| Compound | System | Theory | Remark | Initial-state Zn 1s binding-energy shift (relative to its element's mean in the defect-free film) [eV] | Initial-state Zn 1s binding-energy shift (relative to the same atom without the defect) [eV] |
|---|---|---|---|---|---|
| melt-quenched amorphous InGaZnO4 (quench rate 3 K/ps) | Zn atom (bonded to 4 O; 2.99 Å from the defect) at an O vacancy (charge +2; the missing O was bonded to 1 In, 1 Ga and 2 Zn; nearest metals Zn at 2.1 Å, Zn at 2.3 Å, In at 2.5 Å, Zn at 3.0 Å and Ga at 3.1 Å) | DFT-r2SCAN | not checked against measurements; a learned potential made the glass; includes a lasting rearrangement of the glass; without the cell's charged background, about 0.2 eV higher per unit of positive charge; with the core hole its sign may differ | 0.22 | 0.00 |